| Compound | Symmetry | System | Theory | Result |
|---|---|---|---|---|
| silicon (Si) | #227 | substitutional Au on the Si site at the 90° Shockley partial dislocation, Burgers vector 1/6⟨112⟩, line along ⟨110⟩, glide plane (111), core structure: glide set, with the double-period reconstruction, one defect per 15.4 Å of line | r²SCAN | distance from Au to its nearest atom (in the bulk, charge 0) 2.42 Å; Löwdin charge of Au (in the bulk, charge 0) 0.69 e; Hirshfeld moment of Au (in the bulk, charge 0) 0.56 μB; relaxation volume (in the bulk, charge 0) 3.2 Å³ |
| molybdenum (Mo) | #229 | substitutional Au (Mo site) at the mixed-character 1/2⟨111⟩ dislocation with 71° between line and Burgers vector, slip vector 1/2⟨111⟩ on (110), line sense along ⟨111⟩, one defect per 8.1 Å of dislocation length | PBEsol | distance from Au to its nearest atom (in the bulk) 2.77 Å; Löwdin charge of Au (in the bulk) 0.58 e |
| iridium (Ir) | #225 | substitutional Au (Ir site) at the 1/2⟨110⟩ dislocation of edge character, slip vector 1/2⟨110⟩ on (111), line sense along ⟨112⟩, one defect per 9.4 Å of dislocation length | PBEsol | distance from Au to its nearest atom (in the bulk) 2.75 Å; Löwdin charge of Au (in the bulk) 0.54 e |
| Ni | Fm-3m | Au on Ni's site at the 1/2⟨110⟩ edge dislocation, Burgers vector 1/2⟨110⟩, line along ⟨112⟩, glide plane (111), one defect per 8.7 Å of line | RPBE | distance from Au to its nearest atom (at the core) 2.54 Å; Löwdin charge of Au (at the core) 0.25 e; Hirshfeld moment of Au (at the core) 0.01 μB; distance of its best site from the core's centre 3.0 Å; excess Voronoi volume of its best site in the clean core 6.3 % |